1. W (Im3̄m, no. 229), ordered alloy with Ir substituting for 1 of 16 W atoms, neutral W₁₅Ir supercell, space group Pm-3m, uniaxial tension along [100], transverse stresses relaxed: DFT-PBEsol true stress σ at a tensile strain of 1% 3.67 GPa, true stress σ at a tensile strain of 2.5% 8.63 GPa, true stress σ at a tensile strain of 5% 15.3 GPa, true stress σ at a tensile strain of 7.5% 20.2 GPa, true stress σ at a tensile strain of 10% 22.9 GPa, true stress σ at a tensile strain of 11.4% 23.1 GPa